Computed values

Within r²SCAN, a (1 0 3) slab of tetragonal Pt2SmSi2 (P4/nmm) is found to have a surface formation energy of 1.42 J m-2.